Compound, Symmetry, Case, Theory, Total magnetic moment per atom [μB per atom]
Cs2CuMnI3Cl3, Fmm2, -, DFT-PBEsol, 0.40
Fe2Al, I4/mmm, "(100) surface, 5.7 Å film", DFT-r2SCAN, 1.75